- CsNa₂LiCl₄ in Cmcm: DFT-HSE06 computed band gap 6.5 eV
- C30H18N4 in P-1: DFT-HSE06 computed band gap 1.1 eV